Computed values

tetragonal Ag2BiGaS4 (space group I-4) was studied in DFT-r2SCAN (remark: doubtful), where its conduction-band effective mass equals 0.72 m_0. Within AK13, Sn3PbS2Se2 (space group C2/m) (remark: doubtful) is found to have a conduction-band effective mass of 0.19 m_0. CaMg2NP (space group P4/mmm) was studied in DFT-PBEsol (remark: doubtful: the gap is so narrow that the bands may be inverted), where its conduction-band effective mass equals 0.05 m_0. Within DFT-PBEsol, tetragonal Au2AlGaS4 (space group I-4) is found to have a conduction-band effective mass of 0.08 m_0. monoclinic RbKTl2Cl4 (space group P2/m) was studied in mBEEF, where its conduction-band effective mass equals 0.57 m_0. Within BLYP, rhombohedral LuZnAsO (space group R-3m) is found to have a conduction-band effective mass of 0.20 m_0. Within MGGAC, monoclinic MgCdHg2Se4 (space group Cm) is found to have a conduction-band effective mass of 0.12 m_0. tetragonal ZnGeN2 (space group I-42d) was studied in GLLB-SC, where its conduction-band effective mass equals 0.19 m_0.